First-principles data

[HSE06] interstitial H in amorphous In-Al oxide (In:Al = 2:1) (remark: a learned potential made the glass; not checked against measurements; in r2SCAN it would probably ionise first at some sites): site-to-site standard deviation of the lowest H hopping barrier, metal-to-metal hops, q = -1 = 0.35 eV
[DD-PBE0] F-for-O substitution in amorphous In-Zn oxide with 1 In to every 1 Zn (remark: a learned potential made the glass; not checked against measurements; a lower hop is often missed; one hop doesn't show how mobile it is; the sites that gave a value needn't be typical): SD of the lowest hop barrier over sites, F hopping at charge +1 = 0.67 eV
[HISS] hydrogen interstitial (H_i) in amorphous Sn-Zn oxide with Sn:Zn = 1:2 (remark: a learned potential made the glass; not checked against measurements; in r2SCAN it would probably ionise first at some sites): site-to-site standard deviation of the lowest H hopping barrier, metal-to-metal hops, q = -1 = 0.41 eV
[HSE06] interstitial fluorine in amorphous indium gallium zinc oxide (In:Ga:Zn = 2:1:3) (remark: a learned potential made the glass; not checked against measurements; a lower hop is often missed; one hop doesn't show how mobile it is): SD of the lowest hop barrier over sites, F hopping at charge -1 = 0.27 eV
[HISS] interstitial Cl in amorphous Ga2O3 (remark: a learned potential made the glass; not checked against measurements; a lower hop is often missed; one hop doesn't show how mobile it is): SD of the lowest hop barrier over sites, Cl hopping at charge -1 = 0.72 eV
[DD-PBE0] fluorine interstitial (F_i) in amorphous Ga-Zn oxide with Ga:Zn = 1:2 (remark: a learned potential made the glass; not checked against measurements; a lower hop is often missed; one hop doesn't show how mobile it is): SD of the lowest hop barrier over sites, F hopping at charge -1 = 0.39 eV
[HISS] interstitial H in amorphous In2O3 (in cells of 150 atoms) (remark: a learned potential made the glass; not checked against measurements): inter-site standard deviation of the lowest single-step proton migration barrier between O atoms, charge +1 = 0.28 eV
[r²SCAN] interstitial chlorine in amorphous indium gallium zinc oxide (In:Ga:Zn = 2:1:2) (remark: a learned potential made the glass; not checked against measurements; a lower hop is often missed; one hop doesn't show how mobile it is): SD of the lowest hop barrier over sites, Cl hopping at charge -1 = 0.41 eV